TaSiSb [P4/nmm, No. 129], (001) slab; DFT (r2SCAN); workfunction 5.01 eV
Gd2Ni2O7 [Fd-3m, No. 227]; hybrid DFT (HSE06); calculated VBM–CBM gap 1.65 eV
MgNiIr4Zn2 [Pmn21, No. 31], (111) slab, spin polarization neglected; DFT (r2SCAN); E_surf 1.91 J/m^2
MgSc5Nb6O24 [P-1, No. 2]; hybrid DFT (HSE06); calculated VBM–CBM gap 4.72 eV
SrCa3Cd2O6 [C2/m, No. 12]; DFT (r2SCAN); bulk modulus K 119 GPa
Li2Sn3O7 [C2, No. 5]; r2SCAN+rVV10; ρ 5.84 g/cm³; decomposition energy (negative if stable) 40 meV/atom; E_coh 4.79 eV per atom
Tl2TiO5 [Pnma]; hybrid DFT (HSE06); calculated Eg^dir 1.92 eV; calculated band gap in the presence of spin-orbit coupling 1.91 eV; ρ 8.78 g/cm³; decomposition energy (negative if stable) -1 meV/atom
La2SnO5 [Pnma, No. 62], Ca incorporated on the La sublattice; the study of a defect (r2SCAN, against HSE06's band edges, with one trapped carrier's self-interaction removed); defect formation energy (DFE) with EF at the center of the band gap, under defect-favoring growth conditions 0.83 eV
Mg4CdS5 [P63/mmc, No. 194]; hybrid DFT (HSE06); calculated Eg^dir 3.75 eV; calculated band gap in the presence of spin-orbit coupling 3.50 eV
Rb4SeS [P4/mmm, No. 123], (101) slab; HSE06, as a correction to r2SCAN+rVV10; HSE06 ionization potential 3.46 eV; depth of the HSE06 conduction band edge below the vacuum level at the most stable surface 0.65 eV
HfNbSi2SbSe [P4/nmm], (001) surface; DFT (r2SCAN); workfunction 4.87 eV
BeAl10Si5C4N12 [P3m1, No. 156]; hybrid DFT (HSE06); heat of formation -1.14 eV per atom
GeS2 [P-3m1]; hybrid DFT (HSE06); calculated VBM–CBM gap 1.49 eV [measured: GeS2 (phase not stated): band gap = 3.4 eV]
Li9RhPt6Al20 [C2/m, No. 12], (42-3) slab; r2SCAN+rVV10; E_surf 1.31 J/m^2
Pb2Pd2O7 [Fd-3m, No. 227]; DFT (r2SCAN); total magnetic moment per atom 0.00 μB/atom
SnH6C2P2O6 [P31c]; r2SCAN+rVV10; sliding barrier ΔE_slide 0.94 meV/Å^2; barrier height for layer gliding (at the higher-barrier gap where there are two) 0.94 meV/Å^2
YRhO3 [R-3, No. 148]; DFT (r2SCAN); heat of formation -2.27 eV per atom
MgCuZn [Imma, No. 74], (211) slab; DFT (r2SCAN); E_surf 1.32 J/m^2
Cu2V4O11 [C2/m, No. 12]; hybrid DFT (HSE06); calculated VBM–CBM gap 1.26 eV
WFeSi [Pnma, No. 62], (013) slab; DFT (r2SCAN); workfunction 4.66 eV
FeB [Pnma], (310) surface; DFT (r2SCAN); E_surf 2.40 J/m^2
Y2Al2C3 [R-3m, No. 166]; DFT (r2SCAN); heat of formation -0.43 eV per atom
NiIrWO6 [Cmm2]; DFT (r2SCAN); modulus of rigidity 86 GPa; elastic modulus 228 GPa
CdZnS2 [Pna21, No. 33]; DFT (r2SCAN); volume 22.3 A^3/atom
NaLi3TiTeSe3 [Pnma, No. 62]; r2SCAN+rVV10; heat of formation -1.27 eV per atom
Si39BC39As [P1, No. 1]; DFT (r2SCAN); decomposition energy (negative if stable) 33 meV/atom
GeSeS [Pc, No. 7], (110) slab; r2SCAN+D4; E_surf 0.41 J/m^2
BeZnGe2As4 [I-4, No. 82], (101) slab; DFT (r2SCAN) (remark: may be polar); E_surf 0.97 J/m^2
La2ScZrN4 [P2/m, No. 10]; DFT (r2SCAN); bulk modulus K 174 GPa
MgBe2S3 [Cmc21]; r2SCAN+rVV10; bulk modulus K 84 GPa
Ga2TeSe [P-6m2, No. 187]; r2SCAN+rVV10; modulus of rigidity 18 GPa; elastic modulus 45 GPa
chalcopyrite CuInS2 [I-42d]; DD-r2SCANH with spin-orbit coupling; DD-r2SCANH minimum direct gap minus fundamental gap 0.00 eV